Simulation summary

We ran r²SCAN+rVV10 with HSE06 band edges on tetragonal CuGaSe2 (110) covered by hexagonal Ta2AlC (0001) (remark: this method failed a lab check: a barrier's change between two metals on one substrate) and found that its n-type Schottky barrier height is 0.0231 eV and its p-type Schottky barrier height is 1.34 eV.

When the orthorhombic CaZrO3 (100)/tetragonal SnO2 (100) heterojunction, coincidence cell 2 is calculated with r²SCAN+rVV10 with HSE06 band edges, the VBM of the film relative to the substrate is -0.0121 eV and the CBM of the film relative to the substrate is 2.77 eV.

We ran r²SCAN+rVV10 with HSE06 band edges on the tetragonal BaHfN2 (001)/rhombohedral NaYS2 (10-14) heterojunction and found that its VBM of the film relative to the substrate is 0.540 eV and its CBM of the film relative to the substrate is -0.500 eV.

We ran r²SCAN+rVV10 on P63/mmc AuSn(10-11) on Pm-3n Cr3Si(100) and found that its ideal work of separation (W_sep) is 2.92 J/m^2, its smallest cross-interface atomic separation is 2.57 Å and its CPD is 0.295 eV.